Computed values

| Compound | System | Theory | Remark | Result |
|---|---|---|---|---|
| Si substituting for Al at the Σ3 (111)[11̄0] symmetric tilt grain boundary in NiAl with the CsCl structure | most open Al substitutional site, solute coverage 1/0.57 nm⁻² | r2SCAN | not checked against measurements | E_seg vs. substitutional solute in bulk NiAl (E_seg < 0: segregation favored) 0.33 eV |
| isolated system of one neutral nitrogen atom and one neutral lead atom | CM-frame energies, classical scattering off the repulsive wall of the lowest electronic state found | scalar-relativistic MP2 | not checked against measurements | diffusion cross-section Q⁽¹⁾ at E = 100 eV 3.18 Å²; diffusion cross-section Q⁽¹⁾ at E = 300 eV 1.90 Å²; diffusion cross-section Q⁽¹⁾ at E = 1000 eV 0.961 Å²; diffusion cross-section Q⁽¹⁾ at E = 3000 eV 0.454 Å² |
| gas-phase reaction Sn(OtBu)2 → Sn(OH)(OtBu) + Me2C=CH2 | - | transition-state theory on ωB97M(2)//PBE0-D3(BJ) | not checked against measurements | log10 of the first-order rate coefficient at the high-pressure limit, in s⁻¹, at 200 °C -13.2; log10 of the first-order rate coefficient at the high-pressure limit, in s⁻¹, at 300 °C -8.5; log10 of the first-order rate coefficient at the high-pressure limit, in s⁻¹, at 400 °C -5.2 |
| low-density a-InGaZnO₄ (ρ = 5.53 g/cm³) | Ga atom (bonded to 4 O at 1.83 to 1.86 Å) (the higher in coupling of 2 such), no defects, quench #4 | LAK on r2SCAN geometries | such values missed their lab check; a learned potential made the glass | C_Q (e²qQ/h) of ⁷¹Ga 18.0 MHz |
| gas-phase reaction e + C₅F₁₂ → CF₃CF₂CF₂CF₂CF₂ + F⁺ + 2e | parent molecule: perfluoropentane | B2GP-PLYP-D3(BJ)//ωB97X-D3(BJ) | this method's mean absolute error is over its lab check's limit | thermochemical threshold at 0 K 22.54 eV |
| fluorine transfer from adsorbed SiF₂CH₃ to the Si-terminated (101̄1) surface of hexagonal MoSi₂ to form adsorbed SiFCH₃ | - | harmonic transition-state theory on r2SCAN+rVV10//rev-vdW-DF2 | the same calculation in rev-vdW-DF2 missed its lab check on barriers; no saddle was found on the path | log10(kf/s⁻¹) at 200 °C 13.0; log10(kf/s⁻¹) at 300 °C 13.1; log10(kf/s⁻¹) at 400 °C 13.1; log10 of the reverse rate coefficient in s⁻¹ per surface site at 300 °C, for unit coverages of the reacting species 11.4 |
| the reaction Co(iPr-dad)* → Co(CH3CH(CH3)NCHCHNC(CH3)CH3)* + H* on Al/Co-terminated CoAl(110) | iPr-dad: 1,4-diisopropyl-1,4-diazabutadiene | RPBE//rev-vdW-DF2 | this method puts whole depositions too far uphill | ΔE_rxn (species adsorbed separately) -0.41 eV |
| gas-phase reaction SiMe2(NMe2)2 + HF → SiMe2F(NMe2) + HNMe2 | - | PBE0-D3(BJ) | not checked against measurements; the barrier from the reactants' complex may be much higher | single-step enthalpy barrier at 298 K from separated reactants 10.5 kJ mol⁻¹; ΔS‡ (298 K, 1 bar), one step, relative to separated reactants -155 J/(mol K) |